rhombohedral barium titanium oxide, interstitial tantalum atom by HSE06 hybrid DFT (remark: a lower state may be missing; spin-orbit coupling matters here, and is left out; less sure for a partly filled d or f shell; an unsure finite-size correction; the host's gap is unsure; the guest may have taken a host atom's site; this method missed its lab check) => transition level ε(+5/+4) measured from the VBM 1.63 eV, transition level ε(+5/+4) measured down from the CBM 2.53 eV
MgO2Zn (space group #26), fluorine dopant on an oxygen site, ordered alloy, lattice site 2a, coordination shell Mg ×2, Zn ×2 at avg. 1.98 Å by r2SCAN with HSE06 band edges + a hydrogenic model with r2SCAN's band mass (remark: the host's gap may be too narrow; this method missed its lab check) => transition level ε(+1/0) measured from the VBM 3.78 eV, donor ionization energy (+1/0) 0.08 eV
diamond cubic elemental silicon, antimony substitutional adjacent to a tellurium substitutional, spin magnetic moments of 0 and 1 μB in charge states +1 and 0, respectively by HSE06 hybrid DFT (remark: it has rearranged away from the named sites; depends on the cell's size) => transition level ε(+1/0) measured from the VBM 1.06 eV, donor ionization energy (+1/0) 0.08 eV
4H-carborundum (space group #186), scandium dopant on a silicon site adjacent to the carbon vacancy, ground-state configuration in each charge state by HSE06 hybrid DFT (remark: the spin is unsure; not checked against measurements) => acceptor ionization energy (0/-1) 2.01 eV, ∂(ε(0/-1) − E_VBM)/∂P -1 meV/GPa, pressure coefficient of the (0/-1) transition level relative to the conduction band, as depth below the CBM 3 meV/GPa
Se vacancy filled by NH3 in a freestanding 2H-WSe2 monolayer by r2SCAN+rVV10 with spin–orbit coupling (remark: such values missed their lab check) => transition level ε(+2/+1) measured from the VBM -0.25 eV, transition level ε(+2/+1) measured down from the CBM 1.66 eV, vacuum-aligned ε(+2/+1) -5.34 eV
monoclinic HfO2 (space group P21/c), Ti on Hf's site next to interstitial N, net spin 0 μB at charge -1 and 1 μB at charge -2, in a metastable form at charge -2 by HISS (remark: one charge is never the lowest (negative U); this method missed its lab check) => transition level ε(-1/-2) measured from the VBM 4.47 eV, transition level ε(-1/-2) measured down from the CBM 2.10 eV
Bi_Mo in free-standing monolayer 2H-MoSe2 by HSE06 hybrid DFT (remark: such values missed their lab check) => transition level ε(-1/-2) measured from the VBM 2.06 eV, transition level ε(-1/-2) measured down from the CBM -0.08 eV, vacuum-aligned ε(-1/-2) -3.67 eV
inverse spinel dizinc stannate (space group #91), sodium dopant on a zinc site, 4a site, CN = 6 (O), d_avg = 2.12 Å by HSE06 hybrid DFT (remark: a lower state may be missing; a charge may not be stable; the carriers may be the host's own; the host's gap may be too narrow; not checked against measurements) => transition level ε(+1/0) measured from the VBM 0.46 eV, donor ionization energy (+1/0) 2.85 eV